Computed values

DFT-r2SCAN gives BiMgTaO₆ [P4₂nm] a magnetic moment of 0.00 μB per atom.